With r²SCAN+rVV10, we obtain for Sr<sub>2</sub>Sn(001) with a FePt(001) overlayer a shortest interatomic distance across the interface of 2.73 Å and an interface dipole of 2.55 eV.
Calculations on hexagonal BN(0001) with an YRh<sub>2</sub>(111) overlayer with r²SCAN+rVV10 yield a shortest interatomic distance across the interface of 2.23 Å and an interface dipole of 0.354 eV.
With r²SCAN+rVV10, we obtain for SnWO<sub>4</sub>(010) with an Ag(111) overlayer a shortest interatomic distance across the interface of 2.85 Å and an interface dipole of 0.590 eV.
With r²SCAN+rVV10, we obtain for LiZnN(100) with a TiN(100) overlayer a shortest interatomic distance across the interface of 1.91 Å and an interface dipole of -0.195 eV.
Calculations on BaMgF<sub>4</sub>(010) with a V<sub>3</sub>Si(110) overlayer with r²SCAN+rVV10 yield a shortest interatomic distance across the interface of 2.08 Å and an interface dipole of 1.79 eV.
With r²SCAN+rVV10, we obtain for Ca<sub>4</sub>As<sub>2</sub>O(101) with a Cu<sub>3</sub>Al(100) overlayer a shortest interatomic distance across the interface of 2.55 Å and an interface dipole of 2.59 eV.
Calculations on BaF<sub>2</sub>(111) with a TbHg(100) overlayer with r²SCAN+rVV10 yield a shortest interatomic distance across the interface of 2.26 Å and an interface dipole of 2.08 eV.
Calculations on CaMoO<sub>4</sub>(001) with a Nb(100) overlayer with r²SCAN+rVV10 yield a shortest interatomic distance across the interface of 2.05 Å and an interface dipole of -0.363 eV.